| Compound | Symmetry | Theory | Total magnetic moment per atom [μ_B/atom] |
|---|---|---|---|
| CuSbSe2 | Pnma, no. 62 | HSE06+D3 | 0.00 |
| CuLiPt2 | P6_3/mmc, no. 194 | r2SCAN | 0.00 |